{"compound": "Rb2ZnCl4", "space_group": "Pnma", "method": "r²SCAN+rVV10", "m_h* along b [mₑ]": 0.60, "effective hole mass parallel to a [mₑ]": 9.6, "effective hole mass along the crystallographic c axis [mₑ]": 12}
{"compound": "Li₂SrCdCl₆", "space_group": "C2/c, no. 15", "method": "r²SCAN+rVV10", "valence-band hole effective mass at an angle of 10° to the reciprocal axis a* [mₑ]": 2.3, "hole effective mass at 10° from the c axis [mₑ]": 10, "m_h* along b [mₑ]": 13}
{"compound": "ScGaAl₂O₆", "space_group": "C2/c, no. 15", "method": "r²SCAN", "[10−1] hole mass [mₑ]": 1.1, "m_h* along b [mₑ]": 4.2, "hole mass 27° off the ab-plane normal [mₑ]": 15}
{"compound": "Sc₃GaO₆", "space_group": "R-3, no. 148", "method": "r²SCAN", "basal-plane hole effective mass [mₑ]": 3.2, "effective hole mass along the crystallographic c axis [mₑ]": 4.5}
{"compound": "C18H14FNO4", "space_group": "P21", "method": "r²SCAN+rVV10", "effective hole mass parallel to a [mₑ]": 19, "m_h* along b [mₑ]": 33}
{"compound": "In₂F₃", "space_group": "P-1, no. 2", "method": "r²SCAN", "hole eff. mass (22° from [11−1]) [mₑ]": 0.30, "hole eff. mass (12° from [111]) [mₑ]": 2.7, "hole eff. mass (6° from [1−10]) [mₑ]": 5.8}
{"compound": "La₅Y₁₁O₂₄", "space_group": "P1, no. 1", "method": "r²SCAN", "hole effective mass at 18° from the c axis [mₑ]": 3.4, "hole effective mass at 15° from the a axis [mₑ]": 5.8, "hole mass 15° off the (010) normal [mₑ]": 11}
{"compound": "Pb2BiSbO8", "space_group": "Cmmm", "method": "r²SCAN", "m_h* along b [mₑ]": 0.26, "effective hole mass along the crystallographic c axis [mₑ]": 0.76, "effective hole mass parallel to a [mₑ]": 9.4}
{"compound": "Mg₃Te₂Se", "space_group": "Cc, no. 9", "method": "r²SCAN+rVV10", "hole mass 3° off the ab-plane normal [mₑ]": 0.58, "hole effective mass at 3° from the a axis [mₑ]": 1.9, "m_h* along b [mₑ]": 3.9}
{"compound": "C20H18I4N4O2", "space_group": "P-1", "method": "r²SCAN+rVV10", "effective hole mass parallel to a [mₑ]": 0.059, "hole mass 7° off the ab-plane normal [mₑ]": 4.8}
{"compound": "C₁₆H₁₂FeN₈", "space_group": "C2/c, no. 15", "method": "r²SCAN+rVV10", "valence-band hole effective mass at an angle of 15° to the reciprocal axis a* [mₑ]": 0.66, "m_h* along b [mₑ]": 18}
{"compound": "Mg₂SiO₄", "space_group": "I-42d, no. 122", "method": "r²SCAN", "basal-plane hole effective mass [mₑ]": 4.1, "effective hole mass along the crystallographic c axis [mₑ]": 17}